Computed values

PtGeS (space group Pca2₁, No. 29) by r2SCAN → volume 17.1 A^3/atom
half-Heusler SnPdTi (space group F4̄3m, No. 216) by HSE06 → calculated band-gap energy 0.74 eV
ordered Sr₀.₂₅Ca₀.₇₅O (space group Pm3̄m, No. 221) by HSE06 → calculated E_g^dir 5.02 eV
GdKRb₂I₆ (space group C2, No. 5) by HSE06 → calculated E_g^dir 4.33 eV, calculated E_g (with SOC) 3.79 eV
Rh₃CeB₂ (space group P6/mmm, No. 191) by r2SCAN → theoretical density 9.78 g/cc, formation energy ΔE_cp relative to the most competing phases -17 meV per atom, energy of cohesion 6.21 eV per atom, DOS at the Fermi level 0.50 per eV per atom
Sc₅Ge₃ (space group P6₃/mcm, No. 193) by r2SCAN+rVV10, with faces that a learned potential relaxed and DFT didn't → E_f (5 nm NP, from slabs relaxed by MLIP, not DFT) -0.681 eV per atom
ordered Mg₀.₅Cd₀.₅O (space group R3̄m, No. 166) by DD-RSH-CAM with spin-orbit coupling → calculated band-gap energy 4.03 eV
Sr2SeS (space group R-3m) by G0W0@r2SCAN, before the exciton → calculated fundamental gap from G0W0 without electron–hole interaction 4.13 eV
TeSO4 (space group Cc), (010) surface by r2SCAN → surface formation energy 0.44 J/m²
Bi₂AuLa (space group P4/nmm, No. 129) by r2SCAN → formation energy per atom -0.72 eV per atom
Ga₃PdSr (space group Cmcm, No. 63) by LDA → volume 19.0 A^3/atom
GaAg₇ (space group P4/mmm, No. 123) by r2SCAN → theoretical density 10.01 g/cc, formation energy ΔE_cp relative to the most competing phases 14 meV per atom, energy of cohesion 2.86 eV per atom, DOS at the Fermi level 0.27 per eV per atom
AgIrSc₂ (space group Fm3̄m, No. 225), (211) face by r2SCAN+rVV10 → surface formation energy 1.81 J/m²
Ca₃GeSi₂O₉ (space group P1̄, No. 2) by HSE06 → calculated E_g^dir 6.41 eV, theoretical density 3.17 g/cc, formation energy ΔE_cp relative to the most competing phases 6 meV per atom
AgZnGaSe3 (space group Cm) by DD-r2SCANH with spin-orbit coupling → calculated band-gap energy 1.30 eV
GdBN₂ (space group R3̄c, No. 167) by HSE06 → calculated band-gap energy 3.41 eV